DFT-r2SCAN run on L10 AuCu (P4/mmm, No. 123) finished: stiffness matrix element C33 = 167.7 GPa, stiffness matrix element C44 = 66.71 GPa, Poisson's ratio (Hill) = 0.400, aggregate compressional wave velocity VP = 3.690 km/s, S-wave velocity of the polycrystalline material = 1.504 km/s, Debye temperature ΘD from the average sound velocity = 207.6 K
DFT-r2SCAN run on Nb5Te4 (I4/m, No. 87) finished: stiffness matrix element C33 = 104.4 GPa, stiffness matrix element C44 = 61.93 GPa, Poisson's ratio (Hill) = 0.285, aggregate compressional wave velocity VP = 4.195 km/s, S-wave velocity of the polycrystalline material = 2.301 km/s, Debye temperature ΘD from the average sound velocity = 271.7 K
DFT-PBEsol run on CsYSnCl6 (P312, No. 149) finished: stiffness matrix element C33 = 10.86 GPa, stiffness matrix element C44 = 5.36 GPa, Poisson's ratio (Hill) = 0.377, aggregate compressional wave velocity VP = 2.472 km/s, S-wave velocity of the polycrystalline material = 1.097 km/s, Debye temperature ΘD from the average sound velocity = 111.0 K
DFT-PBEsol run on BaSrAg8Zn2 (P-6m2, No. 187) finished: stiffness matrix element C33 = 122.0 GPa, stiffness matrix element C44 = 24.03 GPa, max. Γ phonon freq. (computed cell) = 209.8 cm⁻¹, mixing enthalpy with respect to P-6m2 SrAg4Zn and P-6m2 BaAg4Zn = -0.601 meV per atom, Poisson's ratio (Hill) = 0.343, aggregate compressional wave velocity VP = 3.621 km/s
DFT-r2SCAN run on Pt7Zn2 (P-31m, No. 162) finished: stiffness matrix element C33 = 353.7 GPa, stiffness matrix element C44 = 54.89 GPa, Poisson's ratio (Hill) = 0.362, aggregate compressional wave velocity VP = 4.260 km/s, S-wave velocity of the polycrystalline material = 1.984 km/s, Debye temperature ΘD from the average sound velocity = 270.5 K
DFT-PBEsol run on MoIr4Rh2Ga (P4/mmm, No. 123) finished: stiffness matrix element C33 = 486.9 GPa, stiffness matrix element C44 = 224.4 GPa, max. Γ phonon freq. (computed cell) = 211.6 cm⁻¹, mixing enthalpy with respect to P4/mmm MoRh6Ga and P4/mmm MoIr6Ga = -12.86 meV per atom, Poisson's ratio (Hill) = 0.269, aggregate compressional wave velocity VP = 5.674 km/s
DFT-PBEsol run on ScZrBi (P4/nmm, No. 129) finished: stiffness matrix element C33 = 158.1 GPa, stiffness matrix element C44 = 27.38 GPa, Poisson's ratio (Hill) = 0.344
DFT-PBEsol run on VTa2NbC4 (R3m, No. 160) finished: stiffness matrix element C33 = 565.4 GPa, stiffness matrix element C44 = 257.3 GPa, Poisson's ratio (Hill) = 0.224, aggregate compressional wave velocity VP = 7.533 km/s, S-wave velocity of the polycrystalline material = 4.490 km/s, Debye temperature ΘD from the average sound velocity = 677.2 K
DFT-PBEsol run on Sc4Ag2CuAl (R-3m, No. 166) finished: stiffness matrix element C33 = 169.2 GPa, stiffness matrix element C44 = 32.80 GPa, Poisson's ratio (Hill) = 0.326, aggregate compressional wave velocity VP = 5.059 km/s, S-wave velocity of the polycrystalline material = 2.571 km/s, Debye temperature ΘD from the average sound velocity = 323.4 K
DFT-PBEsol run on Ti3In3Al2 (P-62m, No. 189) finished: stiffness matrix element C33 = 181.2 GPa, stiffness matrix element C44 = 94.96 GPa, Poisson's ratio (Hill) = 0.228, aggregate compressional wave velocity VP = 5.521 km/s, S-wave velocity of the polycrystalline material = 3.278 km/s, Debye temperature ΘD from the average sound velocity = 411.5 K
DFT-PBEsol run on Pt5Al (P4/mmm) finished: stiffness matrix element C33 = 331.1 GPa, stiffness matrix element C44 = 83.21 GPa, Poisson's ratio (Hill) = 0.374, aggregate compressional wave velocity VP = 4.330 km/s, S-wave velocity of the polycrystalline material = 1.944 km/s, Debye temperature ΘD from the average sound velocity = 266.4 K
DFT-r2SCAN run on Sr4CaZn (P4/mmm, No. 123) finished: stiffness matrix element C33 = 27.13 GPa, stiffness matrix element C44 = 9.66 GPa, Poisson's ratio (Hill) = 0.248, aggregate compressional wave velocity VP = 3.199 km/s, S-wave velocity of the polycrystalline material = 1.852 km/s, Debye temperature ΘD from the average sound velocity = 172.7 K